Within r2SCAN, the 99Ru Mössbauer spectrum of Rh5RuB4 in C2/m is found to have a Ru Mössbauer shift δ (w.r.t. Ru metal) of -0.30 mm/s, a nuclear quadrupole coupling constant of ruthenium of -0.70 mm/s, a ruthenium electric field gradient (Vzz) of -8.98 ×10²¹ V/m² and a Ru quadrupolar asymmetry parameter ηQ of 0.06. The 99Ru Mössbauer spectrum of RuMo5V6 in Immm was studied in r2SCAN, where its Ru Mössbauer shift δ (w.r.t. Ru metal) equals 0.14 mm/s and its nuclear quadrupole coupling constant of ruthenium equals -0.01 mm/s. The 99Ru Mössbauer spectrum of GaRh6Ru in P4/mmm was studied in r2SCAN, where its Ru Mössbauer shift δ (w.r.t. Ru metal) equals -0.07 mm/s, its nuclear quadrupole coupling constant of ruthenium equals -0.04 mm/s, its ruthenium electric field gradient (Vzz) equals -0.49 ×10²¹ V/m² and its Ru quadrupolar asymmetry parameter ηQ equals 0.00. The 99Ru Mössbauer spectrum of AlRhRuSc in F-43m was studied in r2SCAN, where its Ru Mössbauer shift δ (w.r.t. Ru metal) equals -0.40 mm/s and its nuclear quadrupole coupling constant of ruthenium equals 0.00 mm/s. Within r2SCAN, the 99Ru Mössbauer spectrum of RuCoSb6 in C2/m is found to have a Ru Mössbauer shift δ (w.r.t. Ru metal) of -0.46 mm/s, a nuclear quadrupole coupling constant of ruthenium of 0.26 mm/s, a ruthenium electric field gradient (Vzz) of 3.32 ×10²¹ V/m² and a Ru quadrupolar asymmetry parameter ηQ of 0.17. Within r2SCAN, the 99Ru Mössbauer spectrum of RuNi4W in Cmmm is found to have a Ru Mössbauer shift δ (w.r.t. Ru metal) of 0.06 mm/s, a nuclear quadrupole coupling constant of ruthenium of -0.17 mm/s, a ruthenium electric field gradient (Vzz) of -2.22 ×10²¹ V/m² and a Ru quadrupolar asymmetry parameter ηQ of 0.05. The 99Ru Mössbauer spectrum of RuNiLaSi2 in I-4m2 was studied in r2SCAN, where its Ru Mössbauer shift δ (w.r.t. Ru metal) equals -0.24 mm/s, its nuclear quadrupole coupling constant of ruthenium equals -0.43 mm/s, its ruthenium electric field gradient (Vzz) equals -5.55 ×10²¹ V/m² and its Ru quadrupolar asymmetry parameter ηQ equals 0.00. The 99Ru Mössbauer spectrum of CuRuSc2 in P4/mmm was studied in r2SCAN, where its Ru Mössbauer shift δ (w.r.t. Ru metal) equals 0.04 mm/s, its nuclear quadrupole coupling constant of ruthenium equals -0.67 mm/s, its ruthenium electric field gradient (Vzz) equals -8.68 ×10²¹ V/m² and its Ru quadrupolar asymmetry parameter ηQ equals 0.00. The 99Ru Mössbauer spectrum of Y3RuBi in P21/m was studied in r2SCAN+rVV10, where its Ru Mössbauer shift δ (w.r.t. Ru metal) equals 0.18 mm/s, its nuclear quadrupole coupling constant of ruthenium equals -0.46 mm/s, its ruthenium electric field gradient (Vzz) equals -5.91 ×10²¹ V/m² and its Ru quadrupolar asymmetry parameter ηQ equals 0.39. Within r2SCAN+rVV10, the 99Ru Mössbauer spectrum of RuTl3Br6 in P21/c is found to have a Ru Mössbauer shift δ (w.r.t. Ru metal) of -0.72 mm/s, a nuclear quadrupole coupling constant of ruthenium of 1.20 mm/s, a ruthenium electric field gradient (Vzz) of 15.5 ×10²¹ V/m² and a Ru quadrupolar asymmetry parameter ηQ of 0.79. Within r2SCAN, the 99Ru Mössbauer spectrum of RuTi6As2 in P-62m is found to have a Ru Mössbauer shift δ (w.r.t. Ru metal) of 0.42 mm/s, a nuclear quadrupole coupling constant of ruthenium of 1.06 mm/s, a ruthenium electric field gradient (Vzz) of 13.6 ×10²¹ V/m² and a Ru quadrupolar asymmetry parameter ηQ of 0.00. Within r2SCAN, the 99Ru Mössbauer spectrum of Ru2MgO6 in P-31m is found to have a Ru Mössbauer shift δ (w.r.t. Ru metal) of 0.06 mm/s, a nuclear quadrupole coupling constant of ruthenium of 0.10 mm/s, a ruthenium electric field gradient (Vzz) of 1.23 ×10²¹ V/m² and a Ru quadrupolar asymmetry parameter ηQ of 0.00.